At the r2SCAN+D3(BJ)-ATM level, Ge substituting for Bi (site 2 of 2) in SrBi2ZrO6 [R3] (1 in 8) shows a total magnetization of the cell of 1 μ_B and a largest local magnetic moment (spin contribution) of 0.142 μ_B.
According to HSE06+SOC, a ruthenium substitutional on gallium in GaP (sublattice concentration 1/27) (remark: doubtful) has a total magnetization of the cell of 0.970 μ_B.
At the PBEsol level, the neutral chlorine vacancy (next to 2 Cl) in Rb2AgCl7 [C2/m] (periodic cell with 40 atoms) shows a total magnetization of the cell of 0.989 μ_B and a largest local magnetic moment (spin contribution) of 0.276 μ_B.
According to HSE06, a neutral Sn vacancy in Cs2SnHgBr6 [Fm-3m] (40-atom cell) (remark: doubtful) has a total magnetization of the cell of 2 μ_B.
At the mTASK level, a silicon substitutional on nitrogen (6-fold site) in BaHfN2 [P4/nmm] (sublattice concentration 1/16) shows a total magnetization of the cell of 0.999 μ_B and a largest local magnetic moment (spin contribution) of 0.243 μ_B.
According to mTASK, a silver substitutional on magnesium in MgO (sublattice concentration 1/16) has a total magnetization of the cell of 1 μ_B and a largest local magnetic moment (spin contribution) of 0.438 μ_B.
According to PBEsol, a neutral F vacancy (site 2 of 2) in KBaVF6 [P3m1] (27-atom cell) has a total magnetization of the cell of 7 μ_B and a largest local magnetic moment (spin contribution) of 1.853 μ_B.
According to optB88-vdW, a selenium substitutional on bromine in Cs2GeCl5Br [I4mm] (sublattice concentration 1/4) has a total magnetization of the cell of 1 μ_B and a largest local magnetic moment (spin contribution) of 0.801 μ_B.
At the PBEsol level, neutral antisite tantalum on the bismuth sublattice in rhombohedral double perovskite Ba2BiTaO6 (periodic cell with 40 atoms) (remark: doubtful) shows a total magnetization of the cell of 0.500 μ_B and a largest local magnetic moment (spin contribution) of 0.155 μ_B.
According to r2SCAN, a gallium substitutional on zinc (site 3 of 3) in MgCd2Zn3Te6 [Pm] (sublattice concentration 1/12) (remark: doubtful) has a total magnetization of the cell of 0.500 μ_B and a largest local magnetic moment (spin contribution) of 0.123 μ_B.
At the HSE06 level, the neutral oxygen vacancy (site 3 of 3) in LaBiRu2O6 [Imm2] (periodic cell with 30 atoms) shows a total magnetization of the cell of 6 μ_B and a largest local magnetic moment (spin contribution) of 0.973 μ_B.
According to r2SCAN+rVV10, a magnesium substitutional on copper (site 1 of 2) in Cu2NiSnO4 [P2/m] (sublattice concentration 1/8) (remark: doubtful: the moment doesn't fit the electron count, so bands are partly filled on this k-mesh) has a total magnetization of the cell of 7.833 μ_B and a largest local magnetic moment (spin contribution) of 1.658 μ_B.
At the r2SCAN level, an indium substitutional on titanium in SrTiSi2O7 [Cmcm] (sublattice concentration 1/4) (remark: doubtful: the cell isn't fully relaxed) shows a total magnetization of the cell of 1 μ_B and a largest local magnetic moment (spin contribution) of 0.871 μ_B.
At the r2SCAN level, a nitrogen substitutional on oxygen (next to 3 Zr) in PbZrO3 [P21/c] (sublattice concentration 1/24) shows a total magnetization of the cell of 1 μ_B and a largest local magnetic moment (spin contribution) of 0.679 μ_B.
At the BLYP level, a cadmium substitutional on copper in 3R beta-CuCNS [R3m] (6.25% Cd substitution) shows a total magnetization of the cell of 1 μ_B and a largest local magnetic moment (spin contribution) of 0.270 μ_B.
According to LDA, a cadmium substitutional on gallium in ScZnGaO4 [Imma] (sublattice concentration 1/4) (remark: doubtful) has a total magnetization of the cell of 0.440 μ_B and a largest local magnetic moment (spin contribution) of 0.060 μ_B.
According to HSE06, the neutral potassium vacancy in K2CrOF5 [C2/c] (periodic cell with 36 atoms) has a total magnetization of the cell of 3 μ_B and a largest local magnetic moment (spin contribution) of 1.026 μ_B.
At the PBEsol level, neutral antisite aluminum on the niobium sublattice in AlNbO4 [F-43m] (periodic cell with 24 atoms) shows a total magnetization of the cell of 2 μ_B and a largest local magnetic moment (spin contribution) of 0.366 μ_B.
At the MGGAC level, a carbon substitutional on oxygen (site 1 of 2) in orthorhombic LaGaO3 [Pnma] (sublattice concentration 1/24) shows a total magnetization of the cell of 2.01 μ_B and a largest local magnetic moment (spin contribution) of 0.796 μ_B.
At the PBEsol level, an oxygen substitutional on fluorine (10-fold site) in beta1-K2ThF6 (16.7% O substitution) shows a total magnetization of the cell of 1 μ_B and a largest local magnetic moment (spin contribution) of 0.844 μ_B.
According to HSE06, an indium substitutional on lead (site 1 of 2) in LiScPb2O6 [R3] (25% In substitution) has a total magnetization of the cell of 1 μ_B and a largest local magnetic moment (spin contribution) of 0.286 μ_B.
At the r2SCAN+D3(BJ)-ATM level, the neutral magnesium vacancy (next to 4 Te) in Mg2Zn2STe3 [Pm] (periodic cell with 32 atoms) (remark: doubtful: the moment doesn't fit the electron count, so bands are partly filled on this k-mesh) shows a total magnetization of the cell of 1.776 μ_B and a largest local magnetic moment (spin contribution) of 0.228 μ_B.
According to LDA, a neutral Se-on-Cr antisite in CrSbSe [P213] (24-atom cell) (remark: doubtful: the moment doesn't fit the electron count, so bands are partly filled on this k-mesh) has a total magnetization of the cell of 21.34 μ_B and a largest local magnetic moment (spin contribution) of 3.512 μ_B.
According to WC, a hydrogen substitutional on oxygen (next to 4 Ca) in cubic pyrochlore Ca2Ta2O7 (sublattice concentration 1/28) (remark: doubtful) has a total magnetization of the cell of 0.001 μ_B and a largest local magnetic moment (spin contribution) of 0.000 μ_B.